Calculated properties

formula  space group  case  functional  surface energy [J/m2]
MgSn2O3  R-3  (0001) surface  DFT (r2SCAN)  0.01
Zr4Cu3  I4/mmm  (105) slab  DFT (r2SCAN)  1.84